- CoV<sub>3</sub>W<sub>2</sub>Te<sub>12</sub> (P3m1): DFT-r2SCAN crystal density 7.31 g/cm3, formation energy with respect to competing phases 90 meV/atom, cohesion energy 3.69 eV atom⁻¹, total DOS at the Fermi energy 0.19 per eV per atom
- InGe2As (I-42d): r2SCAN+rVV10 crystal density 5.41 g/cm3, formation energy with respect to competing phases 226 meV/atom, cohesion energy 3.41 eV atom⁻¹, total DOS at the Fermi energy 0.00 per eV per atom
- Lu<sub>6</sub>CdSnO<sub>12</sub> (Pcca): DFT-HSE06 crystal density 8.85 g/cm3, formation energy with respect to competing phases 17 meV/atom
- KFe2Ti4O11(OH) (C2/m): r2SCAN+U crystal density 3.85 g/cm3, formation energy with respect to competing phases 26 meV/atom
- InGa3S6 (Pnma): r2SCAN+rVV10 crystal density 3.91 g/cm3, formation energy with respect to competing phases 1 meV/atom, cohesion energy 3.83 eV atom⁻¹
- CuAsF<sub>5</sub> (C2/c): r2SCAN+rVV10 crystal density 4.25 g/cm3, formation energy with respect to competing phases 59 meV/atom, cohesion energy 3.71 eV atom⁻¹
- chalcopyrite AgAlSe<sub>2</sub>: r2SCAN+rVV10 crystal density 5.01 g/cm3, cohesion energy 3.79 eV atom⁻¹ [lab value: density = 5.07 g/cm³ (chalcopyrite, X-ray)]
- Y<sub>2</sub>Ti<sub>2</sub>Si<sub>3</sub> (Cmcm): DFT-r2SCAN crystal density 4.35 g/cm3, formation energy with respect to competing phases 105 meV/atom, cohesion energy 5.25 eV atom⁻¹, total DOS at the Fermi energy 0.37 per eV per atom
- Lu<sub>2</sub>Fe<sub>3</sub>CoSi<sub>4</sub> (P4/nmm): DFT-r2SCAN crystal density 7.79 g/cm3, formation energy with respect to competing phases 2 meV/atom, cohesion energy 5.21 eV atom⁻¹, total DOS at the Fermi energy 0.32 per eV per atom
- CuC (P6/mmm): r2SCAN+rVV10 crystal density 5.37 g/cm3, formation energy with respect to competing phases 315 meV/atom, cohesion energy 5.61 eV atom⁻¹, total DOS at the Fermi energy 0.18 per eV per atom [lab value: CuC (face-centered tetragonal, CaC2-like): density = 4.62 g/cm³ (pycnometry)]
- ArSe<sub>2</sub> (C2/c): r2SCAN+rVV10 crystal density 3.26 g/cm3, formation energy with respect to competing phases 49 meV/atom, cohesion energy 1.79 eV atom⁻¹
- ScV<sub>2</sub>Ge (Cmcm): DFT-r2SCAN crystal density 5.64 g/cm3, formation energy with respect to competing phases 49 meV/atom, cohesion energy 4.79 eV atom⁻¹, total DOS at the Fermi energy 0.67 per eV per atom
- Ba<sub>2</sub>AgC (C2): DFT-r2SCAN crystal density 4.67 g/cm3, formation energy with respect to competing phases 61 meV/atom, cohesion energy 3.77 eV atom⁻¹, total DOS at the Fermi energy 0.77 per eV per atom
- ScTaO<sub>3</sub>(SO<sub>4</sub>) (C2/c): r2SCAN+rVV10 crystal density 5.04 g/cm3, cohesion energy 6.22 eV atom⁻¹
- BiCoGaO<sub>6</sub> (P321): r2SCAN+U+rVV10 crystal density 7.68 g/cm3, formation energy with respect to competing phases 133 meV/atom
- CoPtGa<sub>2</sub>O<sub>6</sub> (Pcca): r2SCAN+U crystal density 7.79 g/cm3, formation energy with respect to competing phases 25 meV/atom
- WSe<sub>5</sub> (P2<sub>1</sub>): r2SCAN+rVV10 crystal density 6.07 g/cm3, formation energy with respect to competing phases 96 meV/atom, cohesion energy 3.86 eV atom⁻¹
- SmScFe<sub>2</sub>Si<sub>2</sub> (P4/nmm): DFT-r2SCAN crystal density 5.75 g/cm3, formation energy with respect to competing phases 69 meV/atom, total DOS at the Fermi energy 0.49 per eV per atom
- V<sub>2</sub>Mo<sub>5</sub>N<sub>8</sub> (P6<sub>3</sub>/mcm), ISPIN = 1: DFT-r2SCAN crystal density 7.74 g/cm3, cohesion energy 5.81 eV atom⁻¹, total DOS at the Fermi energy 0.267 per eV per atom
- IrV<sub>2</sub>O<sub>7</sub> (Pnna): r2SCAN+rVV10 crystal density 6.60 g/cm3, formation energy with respect to competing phases 68 meV/atom, cohesion energy 5.72 eV atom⁻¹
- V<sub>2</sub>PtSnSb<sub>2</sub> (Cmcm): DFT-r2SCAN crystal density 8.67 g/cm3, formation energy with respect to competing phases 165 meV/atom, cohesion energy 4.12 eV atom⁻¹, total DOS at the Fermi energy 0.55 per eV per atom
- Cu3Co3Se8 (R-3m): DFT-r2SCAN crystal density 6.57 g/cm3, formation energy with respect to competing phases 23 meV/atom, cohesion energy 3.58 eV atom⁻¹, total DOS at the Fermi energy 0.48 per eV per atom
- Ru<sub>2</sub>Cu<sub>4</sub>Si (C2/m): DFT-r2SCAN crystal density 9.46 g/cm3, formation energy with respect to competing phases 54 meV/atom, cohesion energy 4.83 eV atom⁻¹, total DOS at the Fermi energy 0.36 per eV per atom
- V3Se5 (P63/mmc): r2SCAN+rVV10 crystal density 5.65 g/cm3, formation energy with respect to competing phases 128 meV/atom, cohesion energy 4.37 eV atom⁻¹, total DOS at the Fermi energy 0.45 per eV per atom
- Co<sub>2</sub>MnO<sub>5</sub>(OH) (Pmn2<sub>1</sub>): DFT-r2SCAN crystal density 5.58 g/cm3, formation energy with respect to competing phases 22 meV/atom
- LaGeP<sub>2</sub> (P2<sub>1</sub>): r2SCAN+rVV10 crystal density 5.09 g/cm3, formation energy with respect to competing phases 57 meV/atom
- KMn3CuAs3 (P4mm): DFT-r2SCAN crystal density 4.85 g/cm3, formation energy with respect to competing phases 53 meV/atom, cohesion energy 3.33 eV atom⁻¹, total DOS at the Fermi energy 0.28 per eV per atom
- L12 CoPd<sub>3</sub>: DFT-r2SCAN crystal density 11.03 g/cm3, cohesion energy 4.25 eV atom⁻¹
- CsAgF<sub>4</sub> (I4/mcm): DFT-r2SCAN crystal density 4.23 g/cm3, formation energy with respect to competing phases 26 meV/atom, cohesion energy 3.07 eV atom⁻¹
- CoPd<sub>14</sub>Tl<sub>5</sub>BH<sub>4</sub> (P4/m): DFT-r2SCAN crystal density 12.46 g/cm3, formation energy with respect to competing phases 53 meV/atom, cohesion energy 3.75 eV atom⁻¹, total DOS at the Fermi energy 0.18 per eV per atom
- Zn<sub>2</sub>Ga<sub>2</sub>O<sub>5</sub> (P2<sub>1</sub>): DFT-r2SCAN crystal density 6.03 g/cm3, formation energy with respect to competing phases 45 meV/atom, cohesion energy 4.42 eV atom⁻¹
- Tl<sub>2</sub>UO<sub>6</sub> (Pbcn): r2SCAN+rVV10 crystal density 9.65 g/cm3, cohesion energy 4.95 eV atom⁻¹